Computed values

Crystal; Space group; System; Functional; Remark; Result
elementary step SiHN(CH3)2* + * → SiN(CH3)2* + H* on W(110); -; -; rev-vdW-DF2; -; "Si-H distance in the transition state (breaking bond) 1.95 Å; magnitude of the transition state's imaginary frequency (rigid slab) 418 cm-1; net Bader charge on the adsorbate in the transition state -0.33 e"
gas-phase ligand exchange Sn(N(CH3)2)4 + AlH3 → SnH(N(CH3)2)3 + AlH2(N(CH3)2); -; -; ωB97X-D3(BJ); -; "Sn-H distance (new bond in the first product) 1.71 Å; Sn-H Mayer bond order (new bond in the first product) 0.94; Hirshfeld charge on the Sn in the first product 0.60 e; Al-N distance (new bond in the second product) 1.77 Å; Al-N Mayer bond order (new bond in the second product) 1.20; Hirshfeld charge on the Al in the second product 0.49 e"
SnCu3; P63/mmc, No. 194; relaxed using the r2SCAN functional; r²SCAN + Boltzmann transport with a constant mean free path; this method missed its lab check; "ordinary weak-field Hall coefficient at 295 K (negative if electron-like) (field along a) 1.46 ×10⁻¹⁰ m³/C; ordinary weak-field Hall coefficient at 295 K (negative if electron-like) (field along c) 1.91 ×10⁻¹⁰ m³/C; ordinary weak-field Hall coefficient at 295 K (negative if electron-like) (averaged over directions) 1.61 ×10⁻¹⁰ m³/C"
ZrCl4 adsorbate on the clean (0001) surface of titanium; -; 0.84 intact molecules per nm²; rev-vdW-DF2; "the same calculation in r2SCAN+rVV10 missed its lab check; the program warned about an electronic state; partly dissociated, with a bond stretched by over 18%; may include a change of the slab's magnetic state; at best metastable, as a reacted form is lower in r2SCAN+rVV10"; adsorption energy (negative if bound) -5.00 eV
an antiparallel bilayer of boron phosphide on MoS2 in AbA Ba stacking; -; sites lettered from the bottom, anions in capitals, strained to a common lattice; rev-vdW-DF2; not checked against measurements; "electrostatic potential step (vacuum above minus below) 168.4 mV; interlayer shear mode of rigid layers 11.8 cm-1; interlayer breathing mode of rigid layers 55.7 cm-1"
SiO2 (amorphous, Si-CH3 coverage 4.1 nm⁻²); -; C atom (bonded to H, O and 2 C) of intact adsorbed AlMe2(OiPr), 0.69 nm⁻² coverage; r²SCAN ΔSCF on r²SCAN+rVV10 geometries; "not checked against measurements; one small patch, and a learned potential made the glass"; "core-level C 1s binding-energy shift (relative to C bonded to H, O and 2 C in gaseous AlMe2(OiPr)) -0.16 eV; initial-state part of the C 1s shift (relative to C bonded to H, O and 2 C in gaseous AlMe2(OiPr)) 0.71 eV; final-state (screening) part of the C 1s shift (relative to C bonded to H, O and 2 C in gaseous AlMe2(OiPr)) -0.87 eV"
bare (111)-oriented copper surface; -; "C atom (in CH3Zn; bonded to 3 H and Zn) of reacted ZnMe2 (split into CH3Zn (on Cu) and CH3 (on Cu)), 1.14 nm⁻² coverage"; r²SCAN ΔSCF on r²SCAN+rVV10 geometries; "not checked against measurements; other products may be lower"; initial-state part of the C 1s shift (relative to C bonded to 3 H and Zn in gaseous ZnMe2, after adding the adsorbate-free surface's work function) 0.53 eV
Ir(111) slab carrying adsorbed Ir(cyclo[CH2CHCHCHCHCH]); -; -; rev-vdW-DF2; this method missed its lab check; formation energy (against Ir(s), CH4(g) and H2(g)) 5.77 eV
aqueous-phase reaction between H2O2 and SiF(OH)3 forming HF and Si(OH)3(OOH); -; 1 M undissociated species in pure water, implicit solvent only; PBE0-D3(BJ)/SMD//B3LYP-D4; "checked against only a few measurements; the continuum hydrates HF too weakly"; Gibbs energy of reaction at 25 °C 58.0 kJ/mol
the Σ3 (112)[1-10] symmetric tilt grain boundary in fluorite NiSi2; -; -; RPBE; not checked against measurements; work of separation 1.70 J/m²
Ir_Pd in free-standing monolayer penta-PdS2; -; -; rev-vdW-DF2; such values missed their lab check; "transition level above valence band (+1/0) -0.30 eV; transition level below conduction band (+1/0) 1.60 eV; transition level relative to the vacuum level (+1/0) -6.08 eV; transition level above valence band (0/-1) 0.98 eV; transition level below conduction band (0/-1) 0.32 eV; transition level relative to the vacuum level (0/-1) -4.80 eV"
amorphous InGaZnO4 of low density (5.53 g/cm³); -; "In atom (bonded to 6 O; to 5 O without the defect; 3.83 Å from the defect) at interstitial H (charge -1; as H on metal; nearest metals Ga at 1.7 Å, Zn at 1.8 Å, Zn at 2.1 Å, Zn at 3.3 Å and Ga at 3.7 Å)"; LAK on r²SCAN geometries; "such values missed their lab check, which had only other elements; a learned potential made the glass; usually not the lowest form at this charge; includes a lasting rearrangement of the glass; the sign means little, as η is near 1"; quadrupole coupling C_Q of ¹¹⁵In -239 MHz